rev-vdW-DF2 run on Sr8Pd5Au in I-4, neutral Au_Pd defect (site 2 of 2), 28-atom supercell, referenced to the pure elements (remark: doubtful: it includes the strain energy of another functional's geometry) finished: ΔEf = -0.35 eV